First-principles data

orthorhombic Ag1 Ti1 Zn6 (Amm2, no. 38) / r²SCAN / average net Bader charge per Ti atom: 1.22 e / average net Bader charge per Ag atom: -0.30 e / average net Bader charge per Zn atom: -0.15 e
TlCuMnTeSe2 (P21/m) / r²SCAN / average net Bader charge per Tl atom: 0.56 e / average net Bader charge per Cu atom: 0.36 e / average net Bader charge per Mn atom: 1.09 e / average net Bader charge per Te atom: -0.52 e / average net Bader charge per Se atom: -0.74 e
trigonal O8 P2 Sn1 Tl2 (P3̄, no. 147) / r²SCAN / average net Bader charge per Tl atom: 0.82 e / average net Bader charge per Sn atom: 2.75 e / average net Bader charge per P atom: 3.88 e / average net Bader charge per O atom: -1.52 e
tetragonal K1 Li1 O3 Zn2 (P4₂/mnm, no. 136) / r²SCAN / average net Bader charge per K atom: 0.83 e / average net Bader charge per Li atom: 0.87 e / average net Bader charge per Zn atom: 1.22 e / average net Bader charge per O atom: -1.38 e
hexagonal Fe5 Ge2 (P6₃cm, no. 185) / r²SCAN / average net Bader charge per Fe atom: 0.18 e / average net Bader charge per Ge atom: -0.46 e
VW2Al (Ama2) / r²SCAN / average net Bader charge per V atom: 0.75 e / average net Bader charge per W atom: -1.05 e / average net Bader charge per Al atom: 1.36 e
monoclinic Ba2 O7 Ta2 (C2/m, no. 12) / r²SCAN / average net Bader charge per Ba atom: 1.66 e / average net Bader charge per Ta atom: 2.81 e / average net Bader charge per O atom: -1.28 e
NaIn(SeO3)2 (Pnma) / r²SCAN / average net Bader charge per Na atom: 0.91 e / average net Bader charge per In atom: 2.07 e / average net Bader charge per Se atom: 2.07 e / average net Bader charge per O atom: -1.19 e
orthorhombic K₂CmF₆ (Immm, no. 71) / r²SCAN / average net Bader charge per K atom: 0.90 e / Bader partial charge averaged over Cm sites: 2.65 e / average net Bader charge per F atom: -0.74 e
tetragonal Fe1 Ga3 Pd12 (P4/mmm, no. 123) / r²SCAN / average net Bader charge per Fe atom: 0.86 e / average net Bader charge per Pd atom: -0.24 e / average net Bader charge per Ga atom: 0.68 e
tetragonal Ru2 Ti3 V1 (P4/mmm, no. 123) / r²SCAN / average net Bader charge per Ti atom: 1.24 e / average net Bader charge per V atom: -0.48 e / average net Bader charge per Ru atom: -1.62 e
monoclinic Br3 Ce1 S1 (C2/m, no. 12) / r2SCAN+U / average net Bader charge per Ce atom: 2.04 e / average net Bader charge per S atom: -0.25 e / average net Bader charge per Br atom: -0.60 e
MnNiPdPt (Pmmm) / r²SCAN / average net Bader charge per Mn atom: 0.97 e / average net Bader charge per Ni atom: 0.20 e / average net Bader charge per Pd atom: -0.37 e / average net Bader charge per Pt atom: -0.80 e
NiIr (R-3m) / r²SCAN / average net Bader charge per Ni atom: 0.30 e / average net Bader charge per Ir atom: -0.30 e
rhombohedral C3 Fe17 Tm2 (R3̄m, no. 166) / r²SCAN / average net Bader charge per Tm atom: 1.72 e / average net Bader charge per Fe atom: 0.05 e / average net Bader charge per C atom: -1.44 e
cubic In1 Np1 O6 Rb2 (Fm3̄m, no. 225) / r²SCAN / average net Bader charge per Rb atom: 0.85 e / average net Bader charge per In atom: 2.00 e / average net Bader charge per Np atom: 2.91 e / average net Bader charge per O atom: -1.10 e